First-principles data

[r²SCAN] HfSiS (P4/nmm): bulk modulus = 140 GPa
[r2SCAN+rVV10] Be2NaRbO3 (Pna21): bulk modulus = 60 GPa
[r²SCAN] defect chalcopyrite Ga2ZnS4: bulk modulus = 51 GPa
[r²SCAN] Sn4Pt2Ni3 (P3m1): bulk modulus = 140 GPa
[r²SCAN] CdMgTe2 (I-42d): bulk modulus = 39 GPa
[PBE] VNaF6 (Fm-3m): bulk modulus = 21 GPa
[r²SCAN] Be11Fe6Gd2 (R-3m): bulk modulus = 110 GPa
[r²SCAN] Ca2AsCl (R-3m): bulk modulus = 36 GPa